HISS predicts that Au substituting for Cu in Zr4CuAs (space group P4/mcc) (1 in 4) has an electronic DOS in a window of about ±0.4 eV centered on the Fermi energy of 0.638 states/eV per atom. DFT (r2SCAN) gives Ga substituting for Co (site 1 of 3) in Ru2RhCo3Al6 (space group P1) (1 in 9) (remark: doubtful: the cells may be in different spin or electronic states, so their differences needn't come from the stated change) an electronic DOS in a window of about ±0.4 eV centered on the Fermi energy of 0.267 states/eV per atom. DFT (r2SCAN) gives ordered ScTi3As1.5P0.5 (space group Amm2) an electronic DOS in a window of about ±0.4 eV centered on the Fermi energy of 0.753 states/eV per atom and a mixing enthalpy with respect to I4mm ScTi3As2 and I4mm ScTi3P2 of 6.607 meV/atom. SOGGA11 gives Hf substituting for Ti in Ti4Cu3O12 (space group Im-3) (1 in 8) an electronic DOS in a window of about ±0.4 eV centered on the Fermi energy of 0.334 states/eV per atom. DFT (PBEsol) gives a neutral La vacancy in La2AsSe (space group I41/amd) (calculated in a cell of 32 atoms) an electronic DOS in a window of about ±0.4 eV centered on the Fermi energy of 0.324 states/eV per atom. DFT (PBEsol) gives V substituting for Cu in theta-Al2Cu (space group I4/mcm) (25% V) an electronic DOS in a window of about ±0.4 eV centered on the Fermi energy of 0.519 states/eV per atom. BLYP predicts that a neutral Ag-on-Cu antisite (site 2 of 3) in AgCu7 (space group Cmmm) (32-atom cell) has an electronic DOS in a window of about ±0.4 eV centered on the Fermi energy of 0.272 states/eV per atom. DFT (r2SCAN) predicts that a neutral Fe vacancy in Fe3V2Ge (space group P63/mmc) (calculated in a cell of 36 atoms) (remark: doubtful) has an electronic DOS in a window of about ±0.4 eV centered on the Fermi energy of 0.799 states/eV per atom, a spin polarisation of the electronic states near the Fermi level of 16.99 %, a total magnetic moment per cell of 29.84 Bohr magnetons and a highest spin magnetic moment among all atomic sites of 2.613 Bohr magnetons.